DFT results

Task: estimate the AM05 result for Sc_Sr (site 1 of 2) in Sr6S5Se (C2/m, No. 12) (1 in every 24 substituted).
Answer: calculated largest eigenvalue gap in the neighborhood of the Fermi level 2.306 eV and calculated HOMO-LUMO energy gap ΔE_HL 0.000 eV

Task: estimate the MACE-MPA-0 (machine-learned potential) result for N_S in MnNi3S4 (P-43m, No. 215) (1 in every 16 substituted).
Answer: energy of substitution 1.36 eV

Q: What does r2SCAN+D3(BJ)-ATM give for a neutral Ag vacancy (site 3 of 4) in Au4Ag7Sb (C2/m) (36-atom cell)?
A: The density of states within about 0.4 eV of the Fermi energy is 0.254 states/eV per atom.

Task: estimate the DFT (PBEsol) result for Cd5SSe3Te (R3m).
Answer: atomic volume 28.5 Å³ per atom

Task: estimate the DFT (PBEsol) result for the (001) surface of CoCu2 (P2/m) (6.2 Å film).
Answer: density of states within about 0.2 eV of the Fermi energy 1.119 states/eV per atom, spin polarisation near the Fermi level -69.27 % and maximum local spin moment 1.587 μ_B

Q: What does DFT (r2SCAN) give for a neutral Ag vacancy (site 3 of 4) in Ag5In2Sn (Pmmm) (32-atom cell)?
A: The mean radial displacement of the defect's first coordination shell (positive outward) is -0.053 Å and the maximum displacement of a host atom from its unrelaxed position is 0.213 Å.

Q: What does hybrid DFT (HSE06) give for He_i^{0} in D019 TiAl3 (48-atom supercell, Al-rich conditions) (remark: doubtful: it includes the strain energy of another functional's geometry)?
A: The ΔE_f is 3.43 eV.

Q: What does SevenNet-l3i5+D3(BJ) (machine-learned potential) give for V_Ga^{0} (site 1 of 3) in InGa3Al3N7 (R3m, No. 160) (42-atom supercell, elemental reference states)?
A: The ΔE_f is 7.39 eV.

Task: estimate the hybrid DFT (HSE06) result for H_i^{0} in Cs2Au2SnS4 (Fddd, No. 70) (36-atom host supercell) (remark: doubtful: a hybrid seldom loses a moment, so this one has probably kept a false state from its start).
Answer: calculated largest eigenvalue gap in the neighborhood of the Fermi level 1.671 eV, calculated HOMO-LUMO energy gap ΔE_HL 0.000 eV, total spin moment m_s of the cell 0.000 μ_B and maximum local spin moment 0.000 μ_B

Task: estimate the AM05 result for MgZnAgF5 (Cmc21, No. 36) (remark: doubtful: it includes the strain energy of another functional's geometry).
Answer: energy relative to the composition-weighted average of Mg2AgF5 and Zn2AgF5 in their Cmcm forms 0.106 meV per atom

Task: estimate the hybrid DFT (HSE06) result for Rh_In^{0} in LaRhIn (P31m, No. 157) (27-atom supercell, elemental reference states) (remark: doubtful: it includes the strain energy of another functional's geometry).
Answer: ΔE_f 0.94 eV

Q: What does r2SCAN+D3(BJ)-ATM+SOC give for an isolated sheet of SiSbSe3 (R-3, No. 148) (1-layer)?
A: The conduction band minimum below the vacuum level is 4.21 eV.

Task: estimate the PET-OMAD-S (machine-learned potential) result for WMo4Rh5 (P4/mmm).
Answer: G_VRH 141.8 GPa, Young's modulus E in the Hill approximation 361.0 GPa, elastic constant C11 527.8 GPa, elastic constant C12 86.70 GPa, elastic constant C13 174.3 GPa and elastic constant C33 454.9 GPa

Task: estimate the TASK result for a (11-20) film of HgZn2S3 (about 8 Å thick (on the ordered crystal's own axes)).
Answer: conduction band minimum below the vacuum level 3.50 eV

Task: estimate the vdW-DF3-opt2 result for the (11-20) surface plane of Y3C2 (R-3m, No. 166) (9.0 Å thin film) (remark: doubtful: it includes the strain energy of another functional's geometry).
Answer: γ_surf 1.60 J m-2

Q: What does r2SCAN+rVV10 give for Cd_Mn in H2MnPCO6 (C2/m, No. 12) (1 in every 4 substituted)?
A: The total spin moment m_s of the cell is 15 μ_B and the maximum local spin moment is 4.444 μ_B.